Calculations on Ta(NtBu)(NEt2)3 adsorbed on bare Pd(111) (coverage 0.61 per nm², intact) with vdW-DF2 yield a shortest bond from adsorbate Ta to surface Pd of 2.94 Å.

Calculations on interstitial Mo inside the layer in free-standing monolayer MoSi2N4 with rev-vdW-DF2 yield a most stable charge with Fermi level in mid gap of 0.00 e.

With a mean-field microkinetic model on RPBE//rev-vdW-DF2 (worse than guessing on published processes), we obtain for thermal ALD of IrAl on Al/Ir-terminated IrAl(110) using Ir(CH2CHCH2)3, Al(CH3)2Cl and H2 in sequence (doses: 10 Pa for 2 s then 100 Pa for 10 s then 100 Pa for 10 s, with 5 s purges) (remark: this model missed its lab check; the model has no sink for the precursor's carbon, so any that stays limits growth; some by-products' volatility is assumed; no growth of IrAl; that may be false, as this functional puts deposition too far uphill) a net Al growth per cycle (300 °C) of 0.00 atoms/nm², a net Ir growth per cycle (300 °C) of 0.00 atoms/nm², a net Al growth per cycle (400 °C) of 0.0074 atoms/nm² and a net Ir growth per cycle (400 °C) of 0.00 atoms/nm².

Calculations on a shorted capacitor of polar (Pca21) Hf0.5Zr0.5O2 (001) between W(110) electrodes (8 cation planes thick, ordered alloy, bcc W strained to fit the film, abrupt single-domain model, polarization counted from cubic fluorite, with Mo in place of the metal of the electrode's first plane at its top interface, polarized away from the top interface) with LDA on r2SCAN+rVV10 geometries (remark: not checked against measurements) yield a shift of the top interface's electron barrier from the unmodified interface's of 0.06 eV.

Calculations on the recoil ejection of N from the surface of initially bare Mo(110), then modified (added N: 1.2 per nm²) (kick along the outward normal to the N atom, which has 4 N-Mo bonds to the surface and is outermost, 0.84 nm² cell at 0 K) with r2SCAN molecular dynamics (remark: this method missed its lab check on differences between elements' cohesive energies) yield a threshold recoil energy of 6.77 eV and a ratio of the threshold recoil energy to the frozen-atom removal energy of 1.03.

Calculations on an ordered monolayer of the carboxylic acid C7H5F9O2 (R-COOH → RCOO* + ½ H2, R = 1H,1H,2H,2H-perfluorohexyl) on bare Ta(110) (2.61 molecules per nm², 1 per cell) with rev-vdW-DF2 (remark: this kind of calculation missed its lab check; a carboxylate has bent over, and binds through its carbon too) yield a monolayer thickness (from the uncoated surface's top atom to the molecules', not counting H) of 7.8 Å.

With HSE06 ΔSCF on r2SCAN+rVV10 geometries, we obtain for an N atom (in C8H17N2Ni; bonded to 2 C and Ni; accepting an H bond from O; one of 2 alike) of the adsorbed product of the step O-H* + Ni(iPr-amd)2 → O-Ni(iPr-amd)* + HiPr-amd (iPr-amd = N,N'-diisopropylacetamidinato) on hydroxylated α-cristobalite SiO2(101) (single silanols, 4.9 OH/nm²) (adsorption density 0.61 nm⁻²) (remark: not checked against measurements; the product may have lower forms) a core-level N 1s binding-energy shift (relative to N bonded to 3 H in gaseous NH3) of -1.89 eV.

Calculations on the N primary knock-on atom (PKA) in BN (F-43m, cubic) (184-atom cell, T = 0 K, struck atom bound to 4 B atoms, initial momentum tilted about 3° from [110] and 33° from the direction of a bonding partner, N atom 2.5 Å forward along the recoil axis at a lateral offset of 0.1 Å) with r2SCAN molecular dynamics (remark: not checked against measurements; from the kinematics of one head-on collision with a free atom) yield a minimum Xe ion energy to give the threshold recoil (for any lasting damage) of 81.5 eV and a minimum electron energy to give the threshold recoil (for any lasting damage) of 157 keV.